First-principles data

S$_{4}$SnV, sheet; PBE; magnetization M 0.13 μ_B/atom
As$_{3}$Mn$_{4}$Na$_{4}$P (P4mm); LDA; magnetization M 0.00 μ_B/atom